{"compound": "rhombohedral Pt4Ni3 intermetallic", "space_group": "R3, no. 146", "system": "neutral Pt-on-Ni antisite, 28-atom cell, Pt-rich growth conditions", "method": "r2SCAN", "defect formation energy [eV]": -0.1}
{"compound": "orthorhombic yttrium nickel arsenide (Y5Ni2As)", "space_group": "Fmmm, no. 69", "system": "neutral vacant Ni site, 32-atom simulation cell, with respect to the elemental phases", "method": "HSE06", "remark": "doubtful: it includes the strain energy of another functional's geometry", "defect formation energy [eV]": 1.5}